When ZnBi₂O₆ (P4₂/mnm, #136) is calculated with SevenNet-l3i5 (machine-learned potential) (remark: without LO-TO splitting), the highest phonon wavenumber at q = 0 (without LO–TO splitting) is 604 cm-1.

When BAlP₂ (P-4m2, #115) is calculated with DFT (PBEsol) (remark: without LO-TO splitting), the highest phonon wavenumber at q = 0 (without LO–TO splitting) is 666 cm-1.